| formula | space group | functional | bulk modulus B [GPa] |
|---|---|---|---|
| triclinic V2MoSiO6 | P1 | r²SCAN+U | 221 |
| orthorhombic BaAgAuS2 | Cmme | r²SCAN | 57 |
| cubic MoAl12 | Im-3 | r²SCAN | 96 |
| triclinic C20H22Ag2F12O4S4 | P-1 | r²SCAN+rVV10 | 13 |
| ScMg2Ni9 | R-3m | r²SCAN | 155 |
| triclinic Y4Al4O11 | P1 | r²SCAN | 186 |
| cubic Sr12Au6Sn | Im-3 | r²SCAN | 24 |
| triclinic FeAl2Se3S | P1 | r²SCAN | 43 |